DFT results

| crystal | symmetry | theory | bulk modulus [GPa] |
|---|---|---|---|
| monoclinic In2Ga2S3Te | Pm | PBEsol | 36 |
| TaNb5Mo6 | Immm | SevenNet-0 (machine-learned potential) | 226 |
| tetragonal Ca2ScAg4Ge3 (calcium scandium silver germanide) | P-4m2 | r2SCAN | 71 |
| In4GaP5 | I-4 | PET-OMat-S (machine-learned potential) | 61 |
| orthorhombic Au2Se (gold selenide) | Cmcm | PBEsol | 47 |
| tetragonal intermetallic Mg3Cu4Al | I4/mmm | PBEsol | 87 |
| rhombohedral AlGa4Sb3As2 | R3m | PET-OMat-S (machine-learned potential) | 49 |
| tetragonal intermetallic Mn2Ir4InAl | P4/mmm | PBEsol | 235 |
| hexagonal Zr3CrAl3Si2 (zirconium chromium aluminum silicide) | P-62m | PBEsol | 135 |
| tetragonal V3MoC4 (vanadium molybdenum carbide) | P4/mmm | HSE06 | 353 |
| BiSeBr | P63mc | vdW-DF3-opt2 | 24 |
| orthorhombic intermetallic WIr2Co | Ama2 | r2SCAN | 354 |
| cubic Na4Ta3NbO12 (sodium tantalum niobium oxide) | Im-3m | SevenNet-0 (machine-learned potential) | 190 |
| NbMo7 | P4/mmm | MACE-MPA-0 (machine-learned potential) | 304 |
| monoclinic intermetallic MgCd2Sc6Ga3 | C2/m | MACE-MPA-0 (machine-learned potential) | 60 |
| hexagonal Ca3As2 (calcium arsenide) | P6_3/mmc | PET-OMat-S+D3(BJ) (machine-learned potential) | 38 |